B4C in Cm was studied in r2SCAN, where its hole effective mass in the Fröhlich model equals 0.61 m₀ and its Frohlich mass (electron) equals 1.0 m₀.
GaInO3 in R-3 was studied in r2SCAN, where its hole effective mass in the Fröhlich model equals 3.5 m₀ and its Frohlich mass (electron) equals 0.22 m₀.